r2SCAN run on monoclinic CoNi5Rh4 (C2/m) finished: electrons per atom (filled shells, Co 3d) = 7.6, band centre from the Fermi level (filled shells, Co 3d) = -3.05 eV, electrons per atom (filled shells, Ni 3d) = 8.7, band centre from the Fermi level (filled shells, Ni 3d) = -2.25 eV, electrons per atom (filled shells, Rh 4d) = 8.3, band centre from the Fermi level (filled shells, Rh 4d) = -3.06 eV
r2SCAN run on cubic Rh6In2C (Fm-3m) finished: electrons per atom (filled shells, C 2p) = 3.0, band centre from the Fermi level (filled shells, C 2p) = -6.02 eV